Computed values

HSE06 hybrid DFT gives a defect pair of Nb substituting for Zr and a vacancy on the O sublattice in monoclinic zirconia (charge 0, spin 1/2, on the O site with 4 Zr at a mean 2.21 Å, about C1 symmetry, nucleus: Zr with 6 O at 2.03 to 2.31 Å, 3.35 Å from the atom with the most spin) (remark: hardly checked against measurements for such a metal; the isotropic part lacks core polarization) an axial ⁹¹Zr hyperfine coupling b (A∥ = a + 2b) of 1.57 MHz.